Computed values

| Formula | Symmetry | Functional | Computed least direct gap [eV] |
|---|---|---|---|
| monoclinic ScPS4 | C2/m | hybrid DFT (HSE06) | 2.52 |
| rhombohedral YbHfO3 | R3c | hybrid DFT (HSE06) | 2.15 |